DFT results

HfTaB₃ (space group Cmcm, no. 63)
functional: r²SCAN
average volume per atom: 10 Å^3/atom

ordered KGa₀.₅Al₀.₅Se₂ (space group I4̄2m, no. 121)
functional: HSE06
average volume per atom: 27 Å^3/atom

GdFeSc₃₀Te₁₆Se₃₂ (space group Pmm2, no. 25)
functional: r2SCAN+rVV10
average volume per atom: 27 Å^3/atom

ThTiSi (space group I4/mmm, no. 139)
functional: r²SCAN
average volume per atom: 22 Å^3/atom